According to DFT (PBEsol), Hf₂P (space group P6̄2m) has an atomic volume of 17.4 Å3/atom.